Computed values

We ran r²SCAN on Sn2ZnHf6(10-10) (space group P-62m) (6.6 Å film) and found that its surface energy is 2.0 J/m2.

When Fe5B2(100) (space group Cmmm) (7.2 Å film) is calculated with HSE (remark: doubtful: it includes the strain energy of another functional's geometry), the surface energy is 2.7 J/m2.

When GaFrSSe(100) (space group P-1) (16.6 Å film) is calculated with HSE, the ionization potential is 5.8 eV.

We ran r2SCAN+rVV10 on the (110) surface of ScZrRuCo (space group F-43m) (6.7 Å film) (remark: doubtful) and found that its density of states within about 0.2 eV of the Fermi level is 0.975 states/eV per atom.

We ran GGA-PBEsol on the (110) surface of TiPdZn2 (space group F-43m) (4.3 Å film) and found that its work function is 4.5 eV.

We ran WC on YCa3(100) (space group P4/nmm) (9.4 Å film) and found that its density of states within about 0.2 eV of the Fermi level is 1.349 states/eV per atom.

When Ga3NP2(010) (space group Imm2) (21.9 Å film) is calculated with mBEEF, the computed smallest direct gap is 0.750 eV.

We ran TASK on a two-dimensional crystal of Ga3SeS2 (remark: doubtful) and found that its electron affinity is 2.8 eV.

When La2NBi(100) (space group P4/nmm) (4.8 Å film) is calculated with BEEF-vdW, the electron affinity is 2.9 eV.

When Zr substituting for Mn in MnAl (space group Pm-3m) (1 in 16) is calculated with GGA-PBEsol, the density of states within about 0.4 eV of the Fermi level is 0.909 states/eV per atom, the spin polarisation near the Fermi level is -65.13 % and the largest spin moment on one atom is 2.442 μB.

When N at the C position in Sc4CSn2 (space group I4/mmm) (1 in 5) is calculated with HSE, the computed gap between filled and empty levels is 0.000 eV.

We ran MS2 on SrMgRh4 (space group F-43m) and found that its formation energy is -0.1 eV/atom.

When InTi3 (space group P4/mmm) is calculated with r²SCAN, the density of states within about 0.4 eV of the Fermi level is 1.290 states/eV per atom.

When Pb4SSe3(010) (space group C2/m) (10.7 Å film) is calculated with r²SCAN, the electron affinity is 4.1 eV.

When a neutral missing La atom (20-fold site) in Al7La3Mg2 (space group R-3m) (48-atom cell, from the pure elements) is calculated with GGA-PBEsol, the formation energy is 2.3 eV.

We ran r²SCAN on a neutral missing Hf atom (site 1 of 2) in GaHf4C2Se (space group P-6m2) (32-atom cell) and found that its density of states within about 0.4 eV of the Fermi level is 0.276 states/eV per atom.